Computed values

Calculations on CdBeSSe [Pmm2] with DFT (r2SCAN) yield a lowest ω_opt(Γ) (< 0 if imaginary) of 85.52 cm⁻¹, a mean electronic dielectric constant ε∞ of 5.750 and a long-wavelength index of refraction (isotropic average) of 2.398.